- (101) Ni$_{3}$Pt$_{4}$Sn surface (space group I4/mmm, #139), half a plane of Sn termination above Pt: DFT-r2SCAN surface formation energy 1.9 J m-2
- (101) Rb$_{3}$Ta(O$_{2}$)$_{4}$ surface (space group I$\bar{4}$2m, #121), half a plane of Rb termination above O: DFT-r2SCAN surface formation energy 0.3 J m-2
- (110) L10 TiGa surface, TiGa termination above TiGa: DFT-r2SCAN surface formation energy 1.6 J m-2
- (010) Cd(NH$_{3}$)$_{2}$B$_{6}$O$_{10}$N$_{2}$H$_{6}$ surface (space group Fdd2, #43), H termination above 2 H, N, H, H and N: r2SCAN+rVV10 surface formation energy 0.6 J m-2